| Formula | Symmetry | Functional | Remark | Formation energy [eV/atom] |
|---|---|---|---|---|
| In<sub>2</sub>Ga<sub>3</sub>P<sub>4</sub>Sb | R3m, #160 | optB88-vdW | doubtful: it includes the strain energy of another functional's geometry | -0.23 |
| YAgAl | P-62m, #189 | OFR2 | - | -0.45 |